Simulation summary

Fe4Co (I4/mmm), (001) facet, thickness t = 14.1 Å / PBEsol (remark: doubtful) / geometric slab thickness excluding atomic radii: 12.64 Å
InAlO3 (Cm) / r2SCAN / average electron effective mass: 0.30 m₀